First-principles data

PBEsol run on BaAs2 (space group Pc), P substituting for As (site 4 of 6), 1 in 24 finished: ΔE_sub = -0.01 eV
r2SCAN+D3(BJ) run on PbS2Zn (space group P3m1, #156), P dopant on a S site (site 4 of 4), 1 in 16 finished: ΔE_sub = 1.35 eV
r2SCAN+D3(BJ) run on 4Hc-TaSe2 (space group P63mc), Ag substituting for Ta (site 1 of 2), 1 in 12 finished: ΔE_sub = 3.72 eV
BEEF-vdW run on L12-ordered Fe3Pt, Au dopant on a Pt site, 1 in 8 (remark: doubtful: it includes the strain energy of another functional's geometry) finished: ΔE_sub = 0.89 eV
PBEsol run on Ag5Ca4Mg (space group P4/mmm, #123), In dopant on a Mg site, 1 in 4 finished: ΔE_sub = 0.07 eV
MACE-MPA-0 (machine-learned potential) run on Te4Ti5 (space group I4/m, #87), Gd dopant on a Ti site (12-fold site), 1 in 15 finished: ΔE_sub = 0.88 eV
r2SCAN+rVV10 run on CaBi2O4 (space group C2/m), Zr substituting for Bi, 1 in 8 finished: ΔE_sub = -4.58 eV
vdW-DF2 run on Zr2GaC (space group R3m), In substituting for Ga, 1 in 7 (remark: doubtful: it includes the strain energy of another functional's geometry) finished: ΔE_sub = 0.41 eV
r2SCAN run on L12 Co3V, Ge dopant on a Co site, 1 in 24 finished: ΔE_sub = -0.49 eV
r2SCAN-L run on Ag2Au (space group Immm, #71), Cd dopant on an Au site, 1 in 9 (remark: doubtful: it includes the strain energy of another functional's geometry) finished: ΔE_sub = 0.01 eV
r2SCAN+rVV10 run on Mg2O4Pd (space group Cmmm, #65), Pt dopant on a Pd site, 1 in 4 finished: ΔE_sub = -0.24 eV
r2SCAN run on YAP (yttrium orthoaluminate), Co dopant on an Al site, 1 in 8 (remark: doubtful: two programs disagree under PBEsol) finished: ΔE_sub = 5.88 eV